Relaxed structures from a DFT study of the aqueous cleavage of the Ge-Ge bond of Ge(GeH3)(OH)F-GeH3 (a cluster model of germanium) by water; 3 further explicit waters

They can include metastable forms and fragments. Learned potentials proposed many of the starting structures.

The reactants' complex (1 F, 3 Ge, 15 H and 5 O atoms, singlet), relaxed in B3LYP-D4 in a continuum of water:
24
pbc="F F F"
O 0.302 -0.787 -0.858
Ge -0.764 -1.103 0.568
F -0.488 0.403 1.591
Ge 0.311 -2.897 1.835
Ge -3.127 -0.929 -0.053
O -0.724 1.209 -2.367
O 0.539 3.302 -1.153
O 2.887 -0.141 -0.3
O 1.699 2.023 0.971
H 1.012 2.879 -0.389
H 0.081 -4.226 1.099
H 1.815 -2.583 1.923
H -0.312 -2.95 3.239
H -3.341 0.407 -0.785
H -3.476 -2.107 -0.978
H -3.98 -0.983 1.224
H -0.075 -0.081 -1.452
H -1.659 1.271 -2.116
H 1.238 3.691 -1.7
H -0.295 2.004 -1.956
H 1.973 -0.451 -0.526
H 3.225 -0.799 0.326
H 2.244 1.311 0.56
H 0.916 1.537 1.298

The products' complex (1 F, 3 Ge, 15 H and 5 O atoms, singlet), relaxed in B3LYP-D4 in a continuum of water:
24
pbc="F F F"
O -1.111 -0.523 0.547
Ge 0.508 -1.054 0.033
F 1.314 -1.374 1.641
Ge 0.597 -3.095 -1.29
Ge -2.314 -0.309 -2.812
O -1.325 2.17 0.85
O 1.465 0.305 -0.613
O 2.024 0.786 3.22
O 1.375 2.416 1.154
H -1.193 0.461 0.67
H -0.653 -3.909 -0.939
H 0.613 -2.676 -2.764
H 1.885 -3.825 -0.89
H -3.221 0.565 -1.929
H -0.866 0.202 -2.731
H -2.801 -0.236 -4.272
H -1.785 2.412 1.668
H -0.378 2.395 1.01
H 1.455 1.105 -0.03
H -2.371 -1.767 -2.329
H 1.765 -0.039 2.759
H 1.427 0.845 3.982
H 1.657 1.939 1.978
H 1.936 3.204 1.083

An intermediate (1 F, 3 Ge, 15 H and 5 O atoms, singlet), relaxed in B3LYP-D4 in a continuum of water:
24
pbc="F F F"
O 0.103 -2.088 0.445
Ge 0.934 -0.404 0.044
F 1.304 1.582 -0.621
Ge 3.317 -0.909 -0.085
Ge -0.089 0.69 1.982
O 0.198 -0.505 -1.689
O -1.13 2.575 -0.985
O -2.17 0.239 -1.44
O -2.532 -1.471 0.454
H 0.307 -2.766 -0.218
H 3.86 -0.498 -1.469
H 3.574 -2.415 0.128
H 4.078 -0.119 0.998
H 0.89 1.747 2.533
H -1.418 1.388 1.641
H -0.36 -0.35 3.091
H -1.935 1.191 -1.161
H 0.605 0.205 -2.212
H -0.192 2.27 -0.839
H -1.378 3.024 -0.163
H -2.436 -0.317 -0.623
H -1.207 -0.139 -1.656
H -2.741 -1.151 1.346
H -1.582 -1.779 0.499

An intermediate (1 F, 3 Ge, 15 H and 5 O atoms, singlet), relaxed in B3LYP-D4 in a continuum of water:
24
pbc="F F F"
O -1.471 0.166 1.074
Ge 0.127 0.528 1.816
F -0.247 1.934 2.869
Ge 1.108 -1.355 3.01
Ge -1.178 1.958 -2.034
O 2.214 -0.645 -1.123
O -1.393 -2.107 -0.452
O 1.21 1.254 0.577
O -0.016 -1.028 -2.319
H -1.775 0.856 0.443
H 0.074 -1.794 4.051
H 2.401 -0.838 3.648
H 1.367 -2.43 1.95
H -0.089 2.824 -1.229
H -2.229 1.969 -0.818
H -1.82 3.202 -2.788
H 2.909 -0.267 -1.685
H 1.956 0.076 -0.495
H -2.287 -2.369 -0.72
H -1.509 -1.328 0.149
H 0.748 1.875 -0.029
H 0.914 -0.895 -1.89
H -0.593 -1.509 -1.61
H -0.419 -0.077 -2.396

An intermediate (1 F, 3 Ge, 15 H and 5 O atoms, singlet), relaxed in B3LYP-D4 in a continuum of water:
24
pbc="F F F"
O 1.528 0.882 -0.13
Ge 1.186 -0.868 -0.123
F 2.537 -1.429 0.882
Ge 0.732 -2.164 -2.147
Ge -0.894 1.761 -2.224
O -0.161 -1.131 1.152
O 0.098 0.09 3.314
O -2.487 -0.696 0.203
O 1.68 2.023 2.369
H 0.88 1.318 -0.77
H 1.732 -1.656 -3.186
H -0.722 -1.84 -2.494
H 0.95 -3.629 -1.758
H -2.269 1.014 -1.842
H -0.948 1.302 -3.753
H -1.603 3.171 -2.469
H -0.053 -0.632 2.083
H -1.116 -0.979 0.787
H 0.701 0.85 3.073
H 0.581 -0.44 3.968
H 1.275 2.904 2.365
H -2.382 -0.072 -0.548
H -2.885 -1.493 -0.185
H 1.639 1.711 1.432
